PBE gives MgCdS2 [P4/mmm] (remark: doubtful: it includes the strain energy of another functional's geometry) an E_form of -0.95 eV/atom. SevenNet-0+D3(BJ) (machine-learned potential) predicts that MgGeBr6 [R3] has an E_form of -1.14 eV/atom.